Computed values

## HfZrCu2Ga2 (P-3m1)
PET-OMAD-S (machine-learned potential) results
remark: doubtful: the cells may differ in a second way, such as a distortion that only some of them made, so their differences needn't come from the stated change
ΔE relative to the P-6m2 ordered structure (50% unlike pairs): -1.254 meV/atom